Calculated properties

- elementary step CH3CH2C(O)CHCCHC* + * → CH3CHC(O)CHCCHC* + H* on Ru(0001): optB88-vdW//rev-vdW-DF2 (remark: the same calculation in rev-vdW-DF2 missed its lab check) barrier height from the adsorbed reactant to the transition state 0.48 eV
- the reaction Al(CH3CH(CH2)CH3)(N(CH3)2)* → Al(N(CH3)2)* + CH3CH(CH2)CH3* on Al-terminated Al3Ta(110): RPBE//rev-vdW-DF2 barrier height from the adsorbed reactant to the transition state 1.16 eV
- elementary step MoOBr<sub>2</sub>* → MoBr<sub>2</sub>* + O* on Si-terminated MoSi<sub>2</sub>(10-11) (hexagonal phase): r²SCAN+rVV10//rev-vdW-DF2 (remark: the same calculation in rev-vdW-DF2 missed its lab check) barrier height from the adsorbed reactant to the transition state 0.95 eV
- dissociation of adsorbed Al(CH<sub>3</sub>)<sub>2</sub>ClI into adsorbed Al(CH<sub>3</sub>)ClI and CH<sub>3</sub> on the Al-terminated Al<sub>3</sub>Ti(110) surface: r²SCAN+rVV10//rev-vdW-DF2 (remark: the same calculation in rev-vdW-DF2 missed its lab check; further bonds break past the saddle) barrier height from the adsorbed reactant to the transition state 1.15 eV
- reaction Ir(Me-amd)(CO)* → Ir(Me-amd)* + CO* on Si-terminated IrSi(011) (axes b < a < c), Me-amd: N,N'-dimethylacetamidinate: r²SCAN+rVV10//rev-vdW-DF2 (remark: the same calculation in rev-vdW-DF2 missed its lab check) barrier height from the adsorbed reactant to the transition state 1.47 eV
- the reaction SiH2CH3* → CH3* + SiH2* on W(110): RPBE//rev-vdW-DF2 barrier height from the adsorbed reactant to the transition state 1.20 eV
- *SiCl<sub>2</sub>F → *SiClF + *Cl on Mo<sub>3</sub>Si(110) (Si-terminated): RPBE//rev-vdW-DF2 barrier height from the adsorbed reactant to the transition state 0.50 eV
- O atom transfer from adsorbed WOI to the Si-terminated (112) surface of tetragonal WSi<sub>2</sub>, leaving WI*: optB88-vdW//rev-vdW-DF2 (remark: the same calculation in rev-vdW-DF2 missed its lab check; the saddle has no imaginary mode on a rigid slab; the barrier may be too low, as DFT didn't follow the whole path) barrier height from the adsorbed reactant to the transition state 1.13 eV
- reaction Ti(C6H6)* → Ti(cyclo[CCHCHCHCHCH])* + H* on Si-terminated TiSi(210) (axes b < c < a): rev-vdW-DF2 (remark: this method missed its lab check; the barrier may be too low, as DFT didn't follow the whole path) barrier height from the adsorbed reactant to the transition state 1.06 eV
- the reaction Ru(acac)(CO)* → Ru(CO)* + acac* on Al-terminated RuAl(100), acac: acetylacetonate: RPBE//rev-vdW-DF2 (remark: the top lies below the separated reactants or products) barrier height from the adsorbed reactant to the transition state -0.12 eV
- bond scission of adsorbed CH<sub>3</sub>CH<sub>2</sub>CH<sub>3</sub> that gives CH<sub>3</sub>CH<sub>2</sub>CH<sub>2</sub>* and H* on rhodium (211): optB88-vdW//rev-vdW-DF2 (remark: the same calculation in rev-vdW-DF2 missed its lab check) barrier height from the adsorbed reactant to the transition state 0.49 eV, transition-state energy relative to the gas-phase reactant -0.06 eV
- reaction Al(CH3CH(CH2)CH3)3F* → Al(CH3CH(CH2)CH3)2F* + CH3CH(CH2)CH3* on Al-terminated γ-TiAl(110): RPBE//rev-vdW-DF2 barrier height from the adsorbed reactant to the transition state 0.61 eV